Simulation summary

We ran DFT (LDA) on triclinic AgAuAlAsS4 in P1 (remark: doubtful: it includes the strain energy of another functional's geometry) and found that its energy of mixing from Ag2AlAsS4 and Au2AlAsS4 in the P1 structure is -11.63 meV/atom.
When tetragonal BeCu2SiS4 in I-42m (+3% biaxial strain parallel to (100)) is calculated with DFT-PBEsol, the volume is 16.6 Å³ per atom.